formula & space group & theory & remark & heat of formation [eV atom⁻¹] \\
\hline
ordered Sn$_{0.5}$Ge$_{0.5}$S$_2$ & P2/m, #10 & PET-OMat-S+D3(BJ) (machine-learned potential) & - & -0.43 \\
ordered Sc$_{0.5}$Al$_{0.5}$N & R$\bar{3}$m, #166 & GGA-PBEsol & - & -1.67 \\
A15 V$_3$Ga & - & r²SCAN & doubtful: it includes the strain energy of another functional's geometry & -0.23 \\
ordered Ga$_{0.5}$Al$_{0.5}$P$_{0.5}$Sb$_{0.5}$ & P3m1, #156 & revPBE & doubtful: it includes the strain energy of another functional's geometry & -0.24 \\